First-principles data

formula	symmetry	case	theory	remark	calculated combined extension of occupied and unoccupied surface states into the gap [eV]	calculated extent of occupied surface states into the band gap [eV]	calculated intrusion of empty surface bands into the bulk gap [eV]
ordered Mg0.4Cd0.2Zn0.4S	No. 25	-	a search for surface states (r2SCAN)	may differ on a face or cut of like energy	0.02	0.02	0.00
calcite-type GaBO3	R-3c	-	a search for surface states (r2SCAN)	-	1.01	0.73	0.28
GaPO4	I-4	-	a search for surface states (r2SCAN)	may differ on a face or cut of like energy	1.68	1.36	0.31
aluminium selenide	No. 9	face: (0 1 0)	a search for surface states (r2SCAN)	-	0.35	0.02	0.32
ordered SrGe0.25Si0.75O4H2	No. 3	face: (1 0 0)	a search for surface states (r2SCAN)	-	0.40	0.35	0.05
AgGaSi3H2Cl3	P-1	-	a search for surface states (r2SCAN)	-	0.00	0.00	0.00
Si(SO4)2	Pnnm	-	a search for surface states (r2SCAN)	may differ on a face or cut of like energy; a learned potential puts a cut that couldn't be used 0.13 J/m² lower	1.22	1.22	0.00
indium monoselenide	No. 58	-	a search for surface states (r2SCAN)	-	0.04	0.04	0.00
SrSi4O9	P21	-	a search for surface states (r2SCAN)	-	0.35	0.24	0.11
AsMg6N2Sb	No. 123	-	a search for surface states (r2SCAN+rVV10)	may differ on a face or cut of like energy	0.37	0.00	0.37
cristobalite-type boron arsenate	-	-	a search for surface states (r2SCAN)	-	1.31	1.31	0.00
Be3Se4Zn	No. 38	face: (1 2 4)	a search for surface states (r2SCAN+rVV10)	-	0.25	0.00	0.25
Ga2O9Si3	No. 2	-	a search for surface states (r2SCAN)	may differ on a face or cut of like energy	1.17	0.39	0.78
dibasic strontium phosphate	No. 19	-	a search for surface states (r2SCAN)	may differ on a face or cut of like energy	0.53	0.53	0.00
Be4N4Zr	No. 13	-	a search for surface states (r2SCAN)	may differ on a face or cut of like energy	0.00	0.00	0.00
CdMg6O7	No. 166	atoms: as cut	a search for surface states (r2SCAN)	-	0.37	0.00	0.37
BaGeO5Si	No. 19	-	a search for surface states (r2SCAN)	-	0.06	0.03	0.03
Cl3GeTl	No. 33	-	a search for surface states (r2SCAN+rVV10)	may differ on a face or cut of like energy	0.09	0.00	0.09
AsCa3N	No. 62	-	a search for surface states (r2SCAN+rVV10)	may differ on a face or cut of like energy	0.60	0.00	0.60
BeCd2Te3	No. 36	-	a search for surface states (r2SCAN+rVV10)	may differ on a face or cut of like energy	0.00	0.00	0.00
AgAl2GaP2S2	No. 26	-	a search for surface states (r2SCAN)	-	0.04	0.04	0.00
Ge3Nd2O9	No. 2	-	a search for surface states (r2SCAN)	may differ on a face or cut of like energy; 4f levels left out	0.43	0.43	0.00
copper aluminum telluride	No. 14	-	a search for surface states (r2SCAN+rVV10)	-	0.10	0.10	0.00
wurtzite beryllium selenide	-	-	a search for surface states (r2SCAN)	may differ on a face or cut of like energy	0.29	0.00	0.29